## alpha-Al2O3 (R-3c), C on O's site next to a vacancy of O, charge +2, atom: C with 1 O at 1.75 Å and 3 Al at 1.96 to 2.13 Å, part of the defect
r2SCAN ΔSCF results
remark: such values missed their lab check; less sure, as charge may have moved towards the hole
C 1s core-level binding energy shift relative to substitutional C on the Al site in charge state +1: -7.32 eV
core-hole screening contribution to the C 1s binding-energy shift with respect to substitutional C_Al with charge +1: -0.95 eV

## hydroxylated m-HfO$_{2}$($\bar{1}$11) slab with 2.3 singly coordinated and 2.3 bridge-bonded OH groups per nm² of surface, C atom (in C7H11HfN; bonded to 3 H and N; one of 2 alike) of the adsorbed product of the step O-H* + O-Hf(C5H5)(NMe2)2* → (O)2Hf(C5H5)(NMe2)* + HNMe2 (earlier: HfCp(NMe2)3 binds at O-H and loses NMe2 as HNMe2), coverage = 0.76/nm2
PBEsol ΔSCF on r2SCAN+rVV10 geometries results
remark: not checked against measurements; the product may have lower forms
C 1s CLS (reference: C bonded to 3 H and 1 N in CpHf(NMe2)3 gas): -0.42 eV

## am-SiO$_{2}$ with a surface OH concentration of 4.1 per nm², C atom (in a molecule with no bond to the surface; bonded to 3 H and N; one of 2 alike) of intact adsorbed HNMe2, coverage = 0.69/nm2
r2SCAN ΔSCF on r2SCAN+rVV10 geometries results
remark: not checked against measurements; one small patch, and a learned potential made the glass; the surface is metastable, as it has a lower form; at best metastable, as a reacted form is lower
core-level C 1s binding-energy shift (relative to C bonded to 3 H and N in gaseous HNMe2): 0.05 eV
initial-state part of the C 1s shift (relative to C bonded to 3 H and N in gaseous HNMe2): 0.87 eV
final-state (screening) part of the C 1s shift (relative to C bonded to 3 H and N in gaseous HNMe2): -0.82 eV

## Ir(111), with a quarter layer of O in fcc hollows (2×2), C atom (bonded to 3 H and Si; one of 3 alike) of intact adsorbed SiMe3Cl, coverage 0.98 per nm²
r2SCAN ΔSCF on r2SCAN+rVV10 geometries results
remark: not checked against measurements; at best metastable, as a reacted form is lower; the hole is probably overscreened in this small cell
C 1s core-level shift relative to C bonded to 3 H and Si in gas-phase SiMe3Cl (adsorbate-free surface's work function added): -0.36 eV
final-state (screening) part of the C 1s shift (relative to C bonded to 3 H and Si in gaseous SiMe3Cl, after adding the adsorbate-free surface's work function): -1.47 eV

## nitrided SiO2 on the polar faces of 4H-SiC, C atom (bonded to 1 C at 1.69 Å and 3 Si at 1.91 to 1.96 Å; bonded to the added C; 6.3 Å into the 4H-SiC from the interface at the Si face (0001) of 4H-SiC) at C on Si's site (charge 0; 5.8 Å into the 4H-SiC from the interface at the Si face (0001) of 4H-SiC) in a stack
HSE06 ΔSCF results
remark: atoms' shifts narrowly missed their lab check; one small model of the interface
ΔBE(C 1s) vs. the interior average of defect-free 4H-SiC: 0.67 eV

## clean Si(100)-p(2×2) surface with asymmetric dimers, C atom (bonded to 3 H and C) of intact adsorbed EtSH, coverage = 0.85/nm2
PBEsol ΔSCF on r2SCAN+rVV10 geometries results
remark: not checked against measurements; at best metastable, as a reacted form is lower
ΔE$_{B}$(C 1s) relative to C bonded to 3 H and C in C2H5SH(g): -0.51 eV

## bare Rh(111) slab, C atom (bonded to O and Co, and to Rh of the surface; one of 2 alike) of intact adsorbed CoCp(CO)2, coverage = 1.01/nm2
RPBE ΔSCF on r2SCAN+rVV10 geometries results
remark: not checked against measurements; at best metastable, as a reacted form is lower
C 1s BE shift with respect to C bonded to O and Co in CoCp(CO)2 vapor, with the adsorbate-free surface's WF added: -2.05 eV

## a-Si$_{3}$N$_{4}$ surface at coverages of 4.3 nm⁻² for NH$_{2}$ and 4.3 nm⁻² for NH, C atom (in C4F5; bonded to 2 C and F; C-C 1.35 to 1.43 Å, C-F 1.36 Å) of reacted hexafluorobutadiene (split into C4F5 (on N) and F (on Si)), coverage = 0.86/nm2
HSE06 ΔSCF on r2SCAN+rVV10 geometries results
remark: not checked against measurements; one small patch, and a learned potential made the glass; the surface is metastable, as it has a lower form; other products may be lower
core-level C 1s binding-energy shift (relative to C bonded to 2 C and F in gaseous C4F6): -3.69 eV

## InGaZnO$_{4}$ (amorphous, bare surface), C atom (in C6H15InN; bonded to 2 H and 2 C) of reacted (3-dimethylaminopropyl)dimethylindium (split into C6H15InN (on O) and CH3 (on In)), coverage = 0.86/nm2
HSE06 ΔSCF on r2SCAN+rVV10 geometries results
remark: not checked against measurements; one small patch, and a learned potential made the glass; other products may be lower
core-level C 1s binding-energy shift (relative to C bonded to 2 H and 2 C in gaseous InMe2(dmp)): 0.50 eV

## bare Mo(110), C atom (bonded to O and Mo; one of 3 alike) of intact adsorbed Mo(CO)6, coverage 0.89 per nm²
PBEsol ΔSCF on r2SCAN+rVV10 geometries results
remark: not checked against measurements; partly dissociated, with a bond stretched by over 18%
C 1s core-level shift (work function of the adsorbate-free surface added) with respect to C bound to O and Mo in gaseous molybdenum hexacarbonyl: -2.61 eV

## clean Ge(100)-p(2×2) surface with asymmetric dimers, C atom (in C9H24HfN3; bonded to 3 H and N; one of 3 alike) of the adsorbed product of the step Hf(NEtMe)4 → Hf(NEtMe)3* + NEtMe*, coverage = 0.78/nm2
PBEsol ΔSCF on r2SCAN+rVV10 geometries results
remark: not checked against measurements; the product may have lower forms
C 1s binding energy shift vs. C bound to 3 H and N in gaseous TEMAH: -0.28 eV

## clean RuAl(110), C atom (in CH3; bonded to 3 H, and to 2 Ru of the surface) of reacted AlMe2(OiPr) (split into C4H10AlO (on Al and Ru) and CH3 (on Ru)), coverage = 1.00/nm2
RPBE ΔSCF on r2SCAN+rVV10 geometries results
remark: not checked against measurements; other products may be lower
shift in carbon 1s binding energy from that of C bonded to 3 H and Al in vapor-phase dimethylaluminum isopropoxide (DMAI), once the pre-adsorption surface work function is added: -0.98 eV

## bare Cu(111) slab, C atom (bonded to 3 H and N; one of 3 alike) of intact adsorbed NMe3, coverage = 1.14/nm2
r2SCAN ΔSCF on r2SCAN+rVV10 geometries results
remark: not checked against measurements
core-level C 1s binding-energy shift (relative to C bonded to 3 H and N in gaseous NMe3, after adding the adsorbate-free surface's work function): -0.72 eV
initial-state part of the C 1s shift (relative to C bonded to 3 H and N in gaseous NMe3, after adding the adsorbate-free surface's work function): 1.56 eV
final-state (screening) part of the C 1s shift (relative to C bonded to 3 H and N in gaseous NMe3, after adding the adsorbate-free surface's work function): -2.28 eV

## C (Fd-3m), B on C's site next to a vacancy of C, charge +1, atom: C with 3 C at 1.53 to 1.56 Å and 1 B at 1.54 Å, 1.5 Å from the defect
r2SCAN ΔSCF results
remark: such values missed their lab check
C 1s core-level binding energy shift from the defect-free crystal: -0.39 eV
initial-state C 1s binding-energy shift with respect to the pristine crystal: -0.40 eV
final-state term of the C 1s CLS (referenced to the defect-free bulk): 0.01 eV

## (2×2)-O/Ru(0001) (0.25 ML, hcp hollow), C atom (bonded to H, N and 2 C; one of 2 alike) of intact adsorbed SiH3(NiPr2), coverage = 0.99/nm2
PBEsol ΔSCF on r2SCAN+rVV10 geometries results
remark: not checked against measurements; at best metastable, as a reacted form is lower; the hole is probably overscreened in this small cell
core-level C 1s binding-energy shift (relative to C bonded to H, N and 2 C in gaseous SiH3(NiPr2), after adding the adsorbate-free surface's work function): -0.44 eV

## AlN(0001), with NH2 on three in four of the top Al atoms and NH3 on the rest, C atom (bonded to H, O and 2 C) of intact adsorbed AlMe2(OiPr), coverage 1.00 per nm²
HSE06 ΔSCF on r2SCAN+rVV10 geometries results
remark: not checked against measurements; the slab has an unscreened polarization field
shift in carbon 1s binding energy from that of carbon bonded to H, O and 2 C in an isolated AlMe2(OiPr) molecule: -1.55 eV

## bare NiSi(010), in the setting Pnma, whose b is the shortest axis, C atom (bonded to 3 H and C) of intact adsorbed HNEtMe, coverage 0.89 per nm²
PBEsol ΔSCF on r2SCAN+rVV10 geometries results
remark: not checked against measurements; the thin slab distorts; the surface is metastable, as it has a lower form; the hole is probably overscreened in this small cell
core-level C 1s binding-energy shift (relative to C bonded to 3 H and C in gaseous HNEtMe, after adding the adsorbate-free surface's work function): -0.09 eV

## monoclinic HfO$_{2}$(001) sandwiched between Ti$_{3}$AlC(001) electrodes, C atom (bonded to 6 Ti at 2.02 to 2.21 Å; 3.0 Å from the defect's centre; 1.9 Å into the electrode from the electrode's outer plane) at interstitial O (4.1 Å into the electrode from the electrode's outer plane) in a stack
LAK ΔSCF on r2SCAN geometries results
remark: atoms' shifts narrowly missed their lab check; one small model of the interface; the stack's own moments are left out
ΔE$_{B}$(C 1s) relative to the same atom in the defect-free system: 0.05 eV

## clean NiAl(110), C atom (in C5CrO5; bonded to O and Cr; one of 4 alike) of reacted Cr(CO)6 (split into C5CrO5 (on Al and Ni) and CO (on Ni)), coverage = 1.08/nm2
r2SCAN ΔSCF on r2SCAN+rVV10 geometries results
remark: not checked against measurements; other products may be lower
carbon 1s binding energy plus the work function of the adsorbate-free surface, relative to the 1s binding energy of carbon bonded to oxygen and chromium in Cr(CO)$_{6}$ vapor: -3.02 eV
initial-state part of the C 1s shift (relative to C bonded to O and Cr in gaseous Cr(CO)6, after adding the adsorbate-free surface's work function): -0.53 eV
final-state (screening) part of the C 1s shift (relative to C bonded to O and Cr in gaseous Cr(CO)6, after adding the adsorbate-free surface's work function): -2.49 eV

## bare Co(0001) slab, C atom (bonded to H and 2 C, and to Co of the surface; C-C 1.42 to 1.44 Å, C-surface Co 2.04 Å; one of 3 alike) of intact adsorbed aniline, coverage = 1.19/nm2
PBEsol ΔSCF on r2SCAN+rVV10 geometries results
remark: not checked against measurements
ΔBE(C 1s) vs. C bonded to H and 2 C in C6H5NH2(g) (heavy-neighbor distances 1.39 and 1.40 Å, adsorbate-free surface work function added): -0.28 eV

## molybdenite (molybdenum disulfide) (P6$_{3}$/mmc), C$_{S}$-C$_{S}$ associate, 2H polytype, at the measured lattice, charge -2, atom: C with 1 C at 1.66 Å and 3 Mo at 2.03 Å, part of the defect
PBEsol ΔSCF on r2SCAN geometries results
remark: such values missed their lab check
C 1s core-level binding energy shift relative to substitutional C on the S site in charge state -2: 0.61 eV

## bare W(110) slab, C atom (in CH3S; bonded to 3 H and S) of reacted MeSH (split into CH3S (on W) and H (on W)), coverage = 0.88/nm2
r2SCAN ΔSCF on r2SCAN+rVV10 geometries results
remark: not checked against measurements; other products may be lower
core-level C 1s binding-energy shift (relative to C bonded to 3 H and S in gaseous MeSH, after adding the adsorbate-free surface's work function): -1.84 eV
initial-state part of the C 1s shift (relative to C bonded to 3 H and S in gaseous MeSH, after adding the adsorbate-free surface's work function): 1.34 eV
final-state (screening) part of the C 1s shift (relative to C bonded to 3 H and S in gaseous MeSH, after adding the adsorbate-free surface's work function): -3.18 eV

## pristine CoSi$_{2}$(111) terminated by a complete Si–Co–Si triple layer, C atom (bonded to 3 H and C; C-C 1.48 Å) of intact adsorbed acetylacetone (enol), coverage = 0.91/nm2
r2SCAN ΔSCF on r2SCAN+rVV10 geometries results
remark: not checked against measurements
core-level C 1s binding-energy shift (relative to C bonded to 3 H and C in gaseous Hacac, 1.49 Å from its heavy neighbour, after adding the adsorbate-free surface's work function): -0.75 eV
initial-state part of the C 1s shift (relative to C bonded to 3 H and C in gaseous Hacac, 1.49 Å from its heavy neighbour, after adding the adsorbate-free surface's work function): 1.30 eV
final-state (screening) part of the C 1s shift (relative to C bonded to 3 H and C in gaseous Hacac, 1.49 Å from its heavy neighbour, after adding the adsorbate-free surface's work function): -2.05 eV